{"formula": "orthorhombic germanium disulphide", "case": "p-type carriers", "xc": "HSE06 + spin-orbit coupling", "remark": "The holes are so heavy that they may hop rather than move in bands, which the calculation assumes", "Seebeck coefficient at 300 K (doping 1e+18 per cm³) [μV/K]": 763, "Seebeck coefficient at 300 K (doping 1e+19 per cm³) [μV/K]": 564, "Seebeck coefficient at 300 K (doping 1e+20 per cm³) [μV/K]": 368, "Seebeck coefficient at 300 K (doping 1e+21 per cm³) [μV/K]": 180}
{"formula": "KN₃H₈", "sg": "C222₁", "case": "p-type carriers", "xc": "r2SCAN + spin-orbit coupling", "remark": "The holes are so heavy that they may hop rather than move in bands, which the calculation assumes", "Seebeck coefficient at 300 K (doping 1e+18 per cm³) [μV/K]": 757, "Seebeck coefficient at 300 K (doping 1e+19 per cm³) [μV/K]": 558, "Seebeck coefficient at 300 K (doping 1e+20 per cm³) [μV/K]": 360, "Seebeck coefficient at 300 K (doping 1e+21 per cm³) [μV/K]": 163}